[r²SCAN] Ti-Co compound Ti2Co (Fd-3m, #227): density = 5.86 g/cm³, energy relative to competing phases = 65 meV/atom, cohesive energy per atom = 4.91 eV/atom, DOS(EF) = 0.93 per eV per atom
[GGA-PBE] LiLa4RhSi4 (lithium lanthanum rhodium silicide) (P21/m, #11): density = 5.55 g/cm³, energy relative to competing phases = 38 meV/atom, cohesive energy per atom = 4.97 eV/atom, DOS(EF) = 0.61 per eV per atom
[r²SCAN] Eu-Pd compound EuPd3 (Pm-3m, #221): density = 10.92 g/cm³
[r2SCAN+U] LiCoMnF6 (lithium cobalt manganese fluoride) (R3, #146): density = 3.82 g/cm³
[r²SCAN] Mn3FeP4 (manganese iron phosphide) (Cc, #9): density = 6.04 g/cm³, energy relative to competing phases = 31 meV/atom, cohesive energy per atom = 3.99 eV/atom, DOS(EF) = 0.45 per eV per atom
[r²SCAN] Mn5Co8Ge3 (manganese cobalt germanide) (R-3m, #166): density = 8.71 g/cm³, cohesive energy per atom = 4.34 eV/atom, DOS(EF) = 0.43 per eV per atom
[r2SCAN+U+rVV10] MnZrO3 (manganese zirconium oxide) (R3c, #161): density = 5.32 g/cm³, energy relative to competing phases = 37 meV/atom
[r2SCAN+rVV10] K2Be2GeSe (Imm2): density = 2.97 g/cm³, energy relative to competing phases = 261 meV/atom, cohesive energy per atom = 3.12 eV/atom
[GGA-PBE] U3IrSb4 (uranium iridium antimonide) (I-42d, #122): density = 11.29 g/cm³, energy relative to competing phases = 46 meV/atom, cohesive energy per atom = 4.92 eV/atom, DOS(EF) = 1.91 per eV per atom
[GGA-PBE] CsCrCl4 (C2/c): density = 2.31 g/cm³, energy relative to competing phases = 46 meV/atom, cohesive energy per atom = 3.24 eV/atom
[GGA-PBE] Na-Hg compound Na5Hg3 (Pbam, #55): density = 5.30 g/cm³, energy relative to competing phases = 12 meV/atom, cohesive energy per atom = 0.95 eV/atom, DOS(EF) = 0.40 per eV per atom
[r²SCAN] U2N2Te (I4/mmm, #139): density = 10.76 g/cm³, cohesive energy per atom = 6.23 eV/atom; vs experimental value: density = 10.64 g/cm³ ((Na0.25Bi0.75)2O2Cl type, X-ray density)